r²SCAN predicts that the As_{O} defect in wurtzite ZnO (total magnetic moment 2 μB for q = +1 and 1 μB for q = 0) (remark: such barriers missed their lab check, and real ones can be far lower) has a ΔE_b for e⁻ capture (Marcus), initial charge state +1 of 0.03 eV and an activation barrier for capture of a hole at charge 0, Marcus model of 0.00 eV.
HISS gives V_{Ge}–P_{Si} in zincblende Si0.5Ge0.5 (ordered-alloy cell, N↑ − N↓ equivalent to 1 μB with defect charge 0 and 0 μB with defect charge -1) (remark: the same atoms are lower as another defect; other motions may carry the capture; the carrier moves to other atoms on the way, and a lower barrier may exist; such barriers missed their lab check, and real ones can be far lower) an activation barrier for capture of a hole at charge -1, Marcus model of 0.08 eV.